Computed values

When the surface reaction Pt(CH3)* + H* = Pt* + CH4* on the (111) facet of Pt is calculated with rev-vdW-DF2 (remark: this method puts whole depositions too far uphill), the reaction energy with each species adsorbed separately is 0.35 eV.

We ran RPBE//rev-vdW-DF2 on CH4* → CH3* + H* on Mo(110) at a CH3 precoverage of 7.1 nm⁻² (simulation cell of 1.12 nm² in the surface plane) (remark: not checked against measurements) and found that its reaction energy with each species adsorbed separately is 0.62 eV.

When MoNCl* + H* → MoN* + HCl* on the Mo/N-terminated β-Mo2N(001) surface is calculated with rev-vdW-DF2 (remark: this method puts whole depositions too far uphill), the reaction energy with each species adsorbed separately is 2.61 eV.

When the reaction Al(acac)I2* → AlI2* + acac* on Al/Rh-terminated RhAl(110) (acac: acetylacetonate) is calculated with optB88-vdW//rev-vdW-DF2 (remark: this method puts whole depositions too far uphill; an adsorbate has partly split; a pose with a barely broken bond is lower), the reaction energy with each species adsorbed separately is 1.62 eV.

We ran r²SCAN+rVV10//rev-vdW-DF2 on cyclo[C(O)CCHCHCH]* → CHCHCHCCO* on Cu(111) (remark: not checked against measurements) and found that its reaction energy with each species adsorbed separately is 0.66 eV.

When the CH3C* → CH3* + C* step on the Al-terminated (001) facet of θ-CuAl2 is calculated with optB88-vdW//rev-vdW-DF2 (remark: not checked against measurements), the reaction energy with each species adsorbed separately is 0.55 eV.

We ran rev-vdW-DF2 on the transfer of one fluorine atom from adsorbed Al(CH3CH(CH2)CH3)F2 to the Al/Co-terminated CoAl(110) surface leaving adsorbed Al(CH3CH(CH2)CH3)F (remark: this method puts whole depositions too far uphill) and found that its reaction energy with each species adsorbed separately is 0.64 eV.

When splitting of CH2CO* into co-products CH2* and CO* on the (211) face of rhodium is calculated with optB88-vdW//rev-vdW-DF2 (remark: not checked against measurements), the reaction energy with each species adsorbed separately is -0.75 eV.

We ran r²SCAN+rVV10//rev-vdW-DF2 on the reaction ring-C6* → chain-C6* on Al/Sc-terminated Al3Sc(111) (chain-C6: a chain of bare carbon atoms, ring-C6: a ring of bare carbon atoms) (remark: not checked against measurements) and found that its reaction energy with each species adsorbed separately is 0.68 eV.

We ran ωB97M-V//r²SCAN+rVV10 on the reaction O-H* + CCTBA → O-Co2(CO)6(C6H10·H)* (CCTBA = dicobalt hexacarbonyl tert-butylacetylene) on amorphous SiO2 with 4.1 OH/nm² (lateral cell area: 1.45 nm²) (remark: not checked against measurements; its electronic state is in doubt; one patch of a glass that a learned potential made; the reference surface relaxed to a lower form; the slab has a lower form) and found that its reaction energy to the adsorbed products, relative to the separated reactants is -0.64 eV.

We ran RPBE//rev-vdW-DF2 on cyclo[C(CH2CH3)(O)CHCHCHCH]* → CH3CH2C(O)CHCHCHCH* on Ni(111) (remark: not checked against measurements) and found that its reaction energy with each species adsorbed separately is -0.07 eV.

When the reaction BH2* + H* → BH* + H2(g) (elimination from an adsorbed fragment; the group's H leaves with the other site's H) at the two atoms of one dimer (Si-BH2 and Si-H) on otherwise H-covered Si(001)-2×1 (2.36 nm² cell) is calculated with rev-vdW-DF2//r²SCAN+rVV10 (remark: not checked against measurements; the path's product lies well above the lowest), the ΔE to the non-interacting products (reaction energy) is 1.99 eV, the energy change of reaction up to the adsorbed products is 1.94 eV and the E_des (product) is 0.05 eV.

We ran rev-vdW-DF2//r²SCAN+rVV10 on the etch step Cl2(g) → 2 Cl (each on 3 Ta) (Cl2 breaking its Cl-Cl bond) on bare θ-TaN(0001), ending in Ta (lateral cell area of 0.89 nm²) (remark: not checked against measurements; its electronic state is in doubt; the surface is metastable, as it has a lower form) and found that its reaction energy relative to the separated reactants is -6.96 eV.

When the CH3C(CH)CH2* + O* → CH2C(CH)CH2* + OH* step on the (10-15) surface of Ru is calculated with r²SCAN+rVV10//rev-vdW-DF2 (remark: not checked against measurements), the reaction energy with each species adsorbed separately is -0.32 eV.

When the reaction CH3C* → CH3* + C* on Sc/Si-terminated ScSi(010) (axes c < a < b) is calculated with r²SCAN+rVV10//rev-vdW-DF2 (remark: not checked against measurements; the program warned about an electronic state), the reaction energy with each species adsorbed separately is 0.38 eV.

When the reaction AlH(CH3)2Cl* → AlH(CH3)Cl* + CH3* on Al-terminated γ-TiAl(110) is calculated with r²SCAN+rVV10//rev-vdW-DF2 (remark: this method puts whole depositions too far uphill; a bond is so stretched that an adsorbate may be little more than its pieces; the slab's lower magnetic state isn't used), the reaction energy with each species adsorbed separately is 0.16 eV.

We ran RPBE//rev-vdW-DF2 on the splitting of CH2NCH* into CH2N* and CH* on the TaSi2(10-12) surface with silicon as the outermost layer (remark: not checked against measurements; the surface itself rearranges) and found that its reaction energy with each species adsorbed separately is -0.62 eV.

When the ligand transfer Cl* + Zn(C2H5)2 → C2H5* + ZnCl(C2H5), which hands C2H5 to a top Ni atom (originally bonded to 5 Cl) on NiCl2(10-14) (1.44 nm² cell) is calculated with rev-vdW-DF2//r²SCAN+rVV10 (remark: not checked against measurements; its electronic state is in doubt), the energy change of reaction, separated reactants to products after desorption is -0.28 eV, the energy of the adsorbed products relative to the separated reactants, before desorption is -1.07 eV and the reaction energy of the product desorption step is 0.79 eV.

When the reaction MoCl5 → MoCl4* + Cl* at a full inhibitor layer of benzotriazole (bound by benzotriazole → C6H5N3*; 2.0 per nm²) on bare W(110) (1.48 nm² cell) is calculated with rev-vdW-DF2//r²SCAN+rVV10 (remark: not checked against measurements; its electronic state is in doubt; the inhibitors move aside, over an unknown barrier), the reaction energy to the adsorbed products, relative to the separated reactants is -4.65 eV.

We ran rev-vdW-DF2//r²SCAN+rVV10 on the reaction O-H* + Hf(NMe2)4 → O-Hf(NMe2)3* + HNMe2 (first ligand exchange) on hydroxylated (010) surface of β-Ga2O3 with terminal and bridging OH densities of 5.8 and 5.8 nm⁻², respectively (1.37 nm² slab cell) (remark: not checked against measurements; other bonds change too) and found that its energy change on going from the separated reactants to the separated products is -1.41 eV, its E(adsorbed products) − E(separated reactants), before desorption is -2.23 eV and its E_des (product) is 0.82 eV.

We ran RPBE//rev-vdW-DF2 on the reaction AlH(CH3)2Br* + TiBr3* → Ti(CH3)Br3* + AlH(CH3)Br* on the Al-terminated Al3Ti(110) surface (remark: this method puts whole depositions too far uphill; the program warned about an electronic state) and found that its reaction energy with each species adsorbed separately is -0.31 eV.

We ran RPBE//rev-vdW-DF2 on the conversion of the adsorbates Al(CH3CH(CH2)CH3)3Cl and RuCl(CO)3 into the adsorbates Al(CH3CH(CH2)CH3)2Cl and Ru(CH3CH(CH2)CH3)Cl(CO)3 on RuAl(100) terminated by aluminum (remark: this method puts whole depositions too far uphill) and found that its reaction energy with each species adsorbed separately is 0.47 eV.

We ran rev-vdW-DF2 on the conversion of adsorbed Hf(NH)I2 to adsorbed Hf(HI)NI on the Hf/N-terminated HfN(100) surface (remark: this method puts whole depositions too far uphill; the program warned about an electronic state) and found that its reaction energy with each species adsorbed separately is 2.64 eV.

We ran optB88-vdW//rev-vdW-DF2 on the reaction CHCHCHCCCH* → CHCHCHCC* + CH* on Si-terminated hexagonal MoSi2(10-11) (remark: not checked against measurements) and found that its reaction energy with each species adsorbed separately is -0.26 eV.